DFT results

Q: What does PET-OMat-S (machine-learned potential) give for a neutral Al vacancy in Pt2CuAl [Pmmm] (under +1% of biaxial strain in the (100) plane ({110} on the underlying tetragonal axes), 32-atom cell, from the pure elements)?
A: The ΔEf is 3.02 eV.

Q: What does rigid-ion Morse (force field) give for SnSiO4 [Pmmm]?
A: The Γ-point frequency of the computational cell's topmost phonon branch is 988.7 cm^-1.

Task: estimate the LDA result for a sheet of Ti3TeS2Se3 (remark: doubtful).
Answer: vacuum work function 5.47 eV

Task: estimate the r²SCAN+D3(BJ) result for the (112̄0) surface of CdHgSTe [P3m1] (film 8.7 angstroms in thickness).
Answer: conduction band minimum below the vacuum level 4.34 eV

Task: estimate the PBE result for a neutral sodium-on-arsenic antisite in Na₃As [P6₃/mmc] (24-site supercell) (remark: doubtful).
Answer: net spin magnetic moment per cell 0.190 Bohr magnetons and maximum local spin moment 0.004 Bohr magnetons

Task: estimate the PBE0@PBE result for a neutral gallium vacancy (site 4 of 9) in YIn₂Ga₉N₁₂ [P1] (24-site supercell).
Answer: theoretical largest Eg near the Fermi energy 1.383 eV, theoretical gap between the highest occupied and lowest unoccupied levels 1.383 eV, net spin magnetic moment per cell 3 Bohr magnetons and maximum local spin moment 0.260 Bohr magnetons

Q: What does PBEsol give for the (010) surface of MoAg [P2₁/m] (film 10.2 angstroms in thickness)?
A: The surface formation energy is 2.06 J m⁻².

Task: estimate the PET-OMat-S (machine-learned potential) result for the (112̄0) surface of InGaPAs [R3m] (film 10.4 angstroms in thickness).
Answer: surface formation energy 0.56 J m⁻²